Simulation summary

| Compound | Symmetry | observed | Functional | G [GPa] | Young modulus [GPa] |
|---|---|---|---|---|---|
| CeBi2O4Se | P4/mmm, #123 | - | r²SCAN+rVV10 | 34 | 92 |
| CaTiAs2 | R-3m | - | DFT-r2SCAN | 48 | 120 |
| brookite TiO2 | Pbca | TiO2 (rutile, P42/mnm): Young's modulus 283 GPa (ceramic); TiO2 (tetragonal): shear modulus 113 GPa (293 K, polycrystal average from single-crystal data) | r²SCAN+rVV10 | 91 | 240 |
| NbNiAl | Amm2, #38 | - | DFT-r2SCAN | 105 | 264 |